glassy InGaZnO4, Zn atom (bonded to 4 O; 2.63 Å from the defect) at an O vacancy holding two H (charge +2; as one H on metal and a hydroxyl; the missing O was bonded to 1 In, 1 Ga and 1 Zn; nearest metals Ga at 1.8 Å, In at 2.4 Å, Zn at 2.5 Å, Zn at 3.0 Å and Ga at 3.6 Å) by r2SCAN meta-GGA (remark: not checked against measurements; a learned potential made the glass; without the cell's charged background, about 0.2 eV higher per unit of positive charge; with the core hole its sign may differ) -> initial-state Zn 1s binding-energy shift (relative to its element's mean in the defect-free film) 0.13 eV, initial-state Zn 1s binding-energy shift (relative to the same atom without the defect) 0.12 eV